When tetragonal MoO2 is calculated with PBE (remark: doubtful), the average DOS within approximately ±0.2 eV of the Fermi level is 0.307 states/eV per atom and the near-EF spin polarization is 67.97 %.